1. O-vacancy defect near the interface of an amorphous Al2O3 film on amorphous InGa3Zn2O8, a-InGa3Zn2O8 side, 5.0 Å from interface 2, local coordination 2 Ga + 2 Zn: HSE (remark: one site in one model; shallow levels aren't counted; a lower structure may be missing) charge state stable throughout the band gap of amorphous InGa3Zn2O8 2 e
2. Sn_Ga defect near the interface between amorphous HfO2 and the amorphous InGa3Zn2O8 beneath it, depth in a-InGa3Zn2O8 = 2.6 Å, relative to interface 1: HISS (remark: one site in one model; shallow levels aren't counted) charge state stable throughout the band gap of amorphous InGa3Zn2O8 1 e